r2SCAN+rVV10 predicts that Pd 2-mer on clean Ge(100) reconstructed p(2×2) with buckled dimers (putative global minimum, including any reaction with the surface) (remark: this method missed its lab check; an atom lies within the surface; the lowest form lies wholly beneath the top layer; it reacts with the surface, and a lower structure may well be missing; this method wrongly makes the bulk metal magnetic) has an energy per atom relative to the bulk metal of 0.10 eV.

rev-vdW-DF2 gives a cluster of 2 Mg atoms on the clean β-Si₃N₄(0001) surface (putative global minimum, unreacted with the surface) (remark: the same calculation in r2SCAN+rVV10 missed its lab check; a cluster changed between flat and heaped in this method; the surface is metastable, as it has a lower form) an energy per atom relative to the bulk metal of -1.57 eV and a binding energy per atom against free atoms (positive if bound) of 2.95 eV.